Simulation summary

At the DFT-r2SCAN level, ScBe$_2$P$_2$ (scandium beryllium phosphide) (P$\bar{3}$m1) shows a theoretical density of 2.94 g/cm^3, an energy above the lowest-energy combination of other phases of 42 meV/atom, an energy of cohesion of 4.50 eV per atom and a D(E$_F$) of 0.30 per eV per atom.
At the r2SCAN+rVV10 level, K$_2$AgAuTe$_2$ (potassium silver gold telluride) (P2/m) shows a theoretical density of 5.32 g/cm^3, an energy above the lowest-energy combination of other phases of 43 meV/atom and an energy of cohesion of 3.00 eV per atom.
According to DFT-r2SCAN, Ni$_2$SbTe (P$\bar{6}$m2) has a theoretical density of 8.60 g/cm^3, an energy above the lowest-energy combination of other phases of 42 meV/atom, an energy of cohesion of 3.73 eV per atom and a D(E$_F$) of 0.59 per eV per atom.
At the r2SCAN+rVV10 level, Ca$_3$Sn$_2$Se$_5$ (calcium tin selenide) (R$\bar{3}$m) shows a theoretical density of 4.72 g/cm^3, an energy above the lowest-energy combination of other phases of 42 meV/atom and an energy of cohesion of 4.26 eV per atom.
At the r2SCAN+rVV10 level, K$_2$Mg$_2$O$_3$ (potassium magnesium oxide) (P2$_1$/c) shows a theoretical density of 2.80 g/cm^3, an energy above the lowest-energy combination of other phases of 32 meV/atom and an energy of cohesion of 4.23 eV per atom.
At the DFT-PBE level, YRu2B2C (I4/mmm) shows a theoretical density of 7.21 g/cm^3, an energy above the lowest-energy combination of other phases of 139 meV/atom, an energy of cohesion of 6.66 eV per atom and a D(E$_F$) of 0.79 per eV per atom.
According to DFT-r2SCAN, SrAg$_2$Br$_4$ (strontium silver bromide) (I4/mmm) has a theoretical density of 5.04 g/cm^3 and an energy above the lowest-energy combination of other phases of 49 meV/atom.
At the DFT-r2SCAN level, the Ra-Pd-Hg compound RaPdHg (P6$_3$/mmc) shows a theoretical density of 9.59 g/cm^3, an energy above the lowest-energy combination of other phases of -38 meV/atom, an energy of cohesion of 2.57 eV per atom and a D(E$_F$) of 0.32 per eV per atom.
According to r2SCAN+rVV10, BaCd2Bi2 (P-3m1) has a theoretical density of 7.60 g/cm^3, an energy above the lowest-energy combination of other phases of 1 meV/atom, an energy of cohesion of 2.52 eV per atom and a D(E$_F$) of 0.046 per eV per atom.
According to DFT-r2SCAN, KBaIrH$_6$ (potassium barium iridium hydride) (F$\bar{4}$3m) has a theoretical density of 4.83 g/cm^3, an energy above the lowest-energy combination of other phases of -52 meV/atom and an energy of cohesion of 3.32 eV per atom.
At the DFT-r2SCAN level, Ba$_3$SnS$_4$ (barium tin sulfide) (R3m) shows a theoretical density of 4.26 g/cm^3, an energy above the lowest-energy combination of other phases of 3 meV/atom and an energy of cohesion of 4.61 eV per atom.
According to DFT-r2SCAN, the K-Rh-Bi compound KRhBi (P4/nmm) has a theoretical density of 5.89 g/cm^3, an energy above the lowest-energy combination of other phases of 65 meV/atom, an energy of cohesion of 3.13 eV per atom and a D(E$_F$) of 0.59 per eV per atom.